optB88-vdW//rev-vdW-DF2 predicts that the reaction 11 AlH3(N(CH3)3)(g) + RuF5(g) → RuAl6(s) + 5 AlF(g) + 11 N(CH3)3(g) + 33/2 H2(g) (remark: this method missed its lab check, putting depositions too far uphill) has a reaction energy (electronic) of -4.64 eV, a ΔG_rxn (200 °C, each gas at 1 bar) of -17.68 eV, a ΔG_rxn (300 °C, each gas at 1 bar) of -20.21 eV and a ΔG_rxn (400 °C, each gas at 1 bar) of -22.75 eV.
rev-vdW-DF2 predicts that the reaction Ru(dmbd)(CO)3(g) + 15 H2O(g) → Ru(s) + 9 CO2(g) + 20 H2(g) (dmbd: 2,3-dimethylbutadiene) (remark: this method missed its lab check, putting depositions too far uphill) has a reaction energy (electronic) of 6.65 eV, a ΔG_rxn (200 °C, each gas at 1 bar) of -3.38 eV, a ΔG_rxn (300 °C, each gas at 1 bar) of -4.73 eV and a ΔG_rxn (400 °C, each gas at 1 bar) of -6.13 eV.
RPBE//rev-vdW-DF2 gives the reaction Ir(C2H4)2Cp(g) + 41/4 O2(g) → Ir(s) + 9 CO2(g) + 4 H2(g) + 5/2 H2O(g) (remark: this method missed its lab check, putting depositions too far uphill) a reaction energy (electronic) of -41.91 eV, a ΔG_rxn (200 °C, each gas at 1 bar) of -44.52 eV, a ΔG_rxn (300 °C, each gas at 1 bar) of -44.98 eV and a ΔG_rxn (400 °C, each gas at 1 bar) of -45.46 eV.
optB88-vdW//rev-vdW-DF2 gives the reaction 2/3 Ru3(CO)12(g) + 3 SiH4(g) → Ru2Si3(s) + 8 CO(g) + 6 H2(g) (remark: this method missed its lab check, putting depositions too far uphill) a reaction energy (electronic) of 3.24 eV, a ΔG_rxn (200 °C, each gas at 1 bar) of -3.88 eV, a ΔG_rxn (300 °C, each gas at 1 bar) of -5.23 eV and a ΔG_rxn (400 °C, each gas at 1 bar) of -6.57 eV.
rev-vdW-DF2 gives the reaction CoH(PF3)4(g) + 1/3 Si3H8(g) → CoSi(s) + 4 PF3(g) + 11/6 H2(g) (remark: this method missed its lab check, putting depositions too far uphill) a reaction energy (electronic) of 0.64 eV, a ΔG_rxn (200 °C, each gas at 1 bar) of -2.74 eV, a ΔG_rxn (300 °C, each gas at 1 bar) of -3.37 eV and a ΔG_rxn (400 °C, each gas at 1 bar) of -4.00 eV.
rev-vdW-DF2 gives the reaction 2 IrAl(s) + Ir(CH2CHCH2)(CO)3(g) → Al2O3(s) + 3 Ir(s) + 19/4 C(s) + 5/4 CH4(g) (remark: this method missed its lab check, putting depositions too far uphill) a reaction energy (electronic) of -10.09 eV, a ΔG_rxn (200 °C, each gas at 1 bar) of -9.28 eV, a ΔG_rxn (300 °C, each gas at 1 bar) of -9.12 eV and a ΔG_rxn (400 °C, each gas at 1 bar) of -8.95 eV.
RPBE//rev-vdW-DF2 gives the reaction MoOCl4(g) + 3 H2(g) → Mo(s) + 4 HCl(g) + H2O(g) (remark: this method missed its lab check, putting depositions too far uphill) a reaction energy (electronic) of 0.68 eV, a ΔG_rxn (200 °C, each gas at 1 bar) of 0.03 eV, a ΔG_rxn (300 °C, each gas at 1 bar) of -0.14 eV and a ΔG_rxn (400 °C, each gas at 1 bar) of -0.30 eV.
RPBE//rev-vdW-DF2 gives the reaction Ir(CH2CHCH2)(CO)3(g) + AlI3(g) + 1/2 H2(g) → IrAl(s) + CH3CHCH2(g) + 3 CO(g) + 3/2 I2(g) (remark: this method missed its lab check, putting depositions too far uphill) a reaction energy (electronic) of 2.22 eV, a ΔG_rxn (200 °C, each gas at 1 bar) of 0.18 eV, a ΔG_rxn (300 °C, each gas at 1 bar) of -0.22 eV and a ΔG_rxn (400 °C, each gas at 1 bar) of -0.61 eV.
optB88-vdW//rev-vdW-DF2 gives the reaction 3 IrCp(CO)2(g) + 5 SiH3CH3(g) → Ir3Si5(s) + 3 CpH(g) + 5/2 C2H4(g) + 6 CO(g) + 17/2 H2(g) (remark: this method missed its lab check, putting depositions too far uphill) a reaction energy (electronic) of 2.75 eV, a ΔG_rxn (200 °C, each gas at 1 bar) of -5.00 eV, a ΔG_rxn (300 °C, each gas at 1 bar) of -6.43 eV and a ΔG_rxn (400 °C, each gas at 1 bar) of -7.85 eV.
r2SCAN+rVV10//rev-vdW-DF2 gives the reaction Ti(CH3)Cl3(g) + 3 Al(CH3)3(g) → Al3Ti(s) + 7/2 C2H6(g) + 3 CH3Cl(g) (remark: this method missed its lab check, putting depositions too far uphill) a reaction energy (electronic) of 0.49 eV, a ΔG_rxn (200 °C, each gas at 1 bar) of 0.49 eV, a ΔG_rxn (300 °C, each gas at 1 bar) of 0.42 eV and a ΔG_rxn (400 °C, each gas at 1 bar) of 0.37 eV.
rev-vdW-DF2 predicts that the reaction Co(iPr-amd)2(g) + 2/3 Si3H8(g) → CoSi2(s) + 2 CH3CCH(g) + 4 CH3CN(g) + C2H4(g) + 23/3 H2(g) (iPr-amd: N,N'-diisopropylacetamidinate) (remark: this method missed its lab check, putting depositions too far uphill) has a reaction energy (electronic) of 8.48 eV, a ΔG_rxn (200 °C, each gas at 1 bar) of -2.23 eV, a ΔG_rxn (300 °C, each gas at 1 bar) of -4.08 eV and a ΔG_rxn (400 °C, each gas at 1 bar) of -5.95 eV.
rev-vdW-DF2 gives the reaction 1/4 Ni2Si(s) + SiHCl3(g) → 1/2 NiSi(s) + 3/4 SiCl4(g) + 1/2 H2(g) (remark: not checked against measurements) a reaction energy (electronic) of -0.10 eV, a ΔG_rxn (200 °C, each gas at 1 bar) of -0.16 eV, a ΔG_rxn (300 °C, each gas at 1 bar) of -0.17 eV and a ΔG_rxn (400 °C, each gas at 1 bar) of -0.18 eV.
r2SCAN+rVV10//rev-vdW-DF2 predicts that the reaction 2 Ir(C2H4)2Cp(g) + 9 AlH3(N(CH3)3)(g) → Ir2Al9(s) + 2 CpH(g) + 9 N(CH3)3(g) + 4 C2H4(g) + 25/2 H2(g) (remark: this method missed its lab check, putting depositions too far uphill) has a reaction energy (electronic) of -5.45 eV, a ΔG_rxn (200 °C, each gas at 1 bar) of -16.01 eV, a ΔG_rxn (300 °C, each gas at 1 bar) of -18.07 eV and a ΔG_rxn (400 °C, each gas at 1 bar) of -20.14 eV.
rev-vdW-DF2 gives the reaction Cu(P(CH3)3)(acac)(g) + 3/2 [AlI3]2(g) + 7/2 H2(g) → CuAl2(s) + Al(acac)I2(g) + P(CH3)3(g) + 7 HI(g) (acac: acetylacetonate) (remark: this method missed its lab check, putting depositions too far uphill) a reaction energy (electronic) of 4.91 eV, a ΔG_rxn (200 °C, each gas at 1 bar) of 2.58 eV, a ΔG_rxn (300 °C, each gas at 1 bar) of 2.16 eV and a ΔG_rxn (400 °C, each gas at 1 bar) of 1.74 eV.
rev-vdW-DF2 gives the reaction Pt(PF3)4(g) + SiH3CH3(g) → PtSi(s) + 4 PF3(g) + H2(g) + CH4(g) (remark: this method missed its lab check, putting depositions too far uphill) a reaction energy (electronic) of -0.09 eV, a ΔG_rxn (200 °C, each gas at 1 bar) of -3.06 eV, a ΔG_rxn (300 °C, each gas at 1 bar) of -3.62 eV and a ΔG_rxn (400 °C, each gas at 1 bar) of -4.18 eV.
r2SCAN+rVV10//rev-vdW-DF2 gives the reaction 3 Rh(CH2CHCH2)(CO)2(g) + 8 SiH2I2(g) → Rh3Si4(s) + 4 SiI4(g) + 3 CH3CHCH2(g) + 6 CO(g) + 13/2 H2(g) (remark: this method missed its lab check, putting depositions too far uphill) a reaction energy (electronic) of -3.59 eV, a ΔG_rxn (200 °C, each gas at 1 bar) of -8.18 eV, a ΔG_rxn (300 °C, each gas at 1 bar) of -9.08 eV and a ΔG_rxn (400 °C, each gas at 1 bar) of -9.97 eV.